HfVN$_2$ (#123) by MACE-MPA-0 (machine-learned potential) (remark: not the ground state; without LO-TO splitting) → highest optical phonon frequency at Γ 464 1/cm